Q: What does r2SCAN with half a core hole give for an O atom (neighbours Ga at 1.88 Å (which has 4 O), Zn at 1.92 Å (3 O), In at 2.06 Å (4 O); 2.83 Å from the defect) at an O vacancy (charge +2; the missing O was bonded to 2 In and 1 Zn; nearest metals In at 2.2 Å, In at 2.3 Å, Zn at 2.5 Å, Zn at 2.9 Å and Ga at 3.5 Å) in In-Ga-Zn oxide (amorphous, 2:1:2 metal atomic ratio) (1 eV broadening, energy scale calibrated to ZnO's measured peak) (remark: not checked against measurements; a learned potential made the glass)?
A: The peak cross-section of the O K-edge absorption (1st of 2 peaks) is 1.20 Mb and the peak cross-section of the O K-edge absorption (2nd of 2 peaks) is 0.43 Mb.

Q: What does r2SCAN with a full core hole give for an O atom (of a hydroxyl; neighbours In at 2.13 Å (which has 5 O), In at 2.19 Å (6 O); H at 0.987 Å; 0.99 Å from the defect) at interstitial H (charge +1; as a hydroxyl; nearest metals In at 2.6 Å, In at 2.6 Å, In at 2.9 Å, Ga at 3.1 Å and In at 3.1 Å) in InGaZnO<sub>4</sub> in a low-density amorphous state at 5.24 g/cm³ (1 eV broadening, energy scale calibrated to ZnO's measured peak) (remark: not checked against measurements; a learned potential made the glass)?
A: The peak cross-section of the O K-edge absorption (1st of 2 peaks) is 0.91 Mb and the peak cross-section of the O K-edge absorption (2nd of 2 peaks) is 1.48 Mb.

Q: What does LAK with a full core hole on r2SCAN geometries give for an O atom (of a hydroxyl; neighbours In at 2.18 Å (which has 5 O), In at 2.30 Å (6 O), In at 2.63 Å (6 O); H at 0.978 Å; 0.98 Å from the defect) at interstitial H (charge +1; as a hydroxyl; nearest metals Zn at 2.7 Å, In at 2.7 Å, In at 2.9 Å, Zn at 3.0 Å and In at 3.2 Å) in amorphous In-Zn oxide (In:Zn = 2:1) (1 eV broadening, energy scale calibrated to ZnO's measured peak) (remark: not checked against measurements; a learned potential made the glass)?
A: The peak cross-section of the O K-edge absorption (1st of 2 peaks) is 1.34 Mb and the peak cross-section of the O K-edge absorption (2nd of 2 peaks) is 0.95 Mb.

Q: What does LAK with a full core hole on r2SCAN geometries give for an O atom (neighbours In at 2.10 Å (which has 5 O), In at 2.14 Å (5 O), In at 2.18 Å (5 O); 2.86 Å from the defect) at an O vacancy (charge +2; the missing O was bonded to 4 In; nearest metals In at 2.2 Å, In at 2.4 Å, In at 2.7 Å, In at 2.7 Å and In at 3.3 Å) in non-crystalline In-Ga oxide of metal composition In:Ga = 3:1 (1 eV broadening, energy scale calibrated to ZnO's measured peak) (remark: not checked against measurements; a learned potential made the glass; includes a lasting rearrangement of the glass)?
A: The peak cross-section of the O K-edge absorption (1st of 3 peaks) is 0.85 Mb, the peak cross-section of the O K-edge absorption (2nd of 3 peaks) is 0.69 Mb and the peak cross-section of the O K-edge absorption (3rd of 3 peaks) is 0.78 Mb.